Formula; Space group; Theory; Volume per atom [Å³ per atom]
AsGaGeInLi; No. 160; r²SCAN+rVV10; 21.5
calcium rhodium hydride CaRhH3; No. 221; PBEsol; 9.4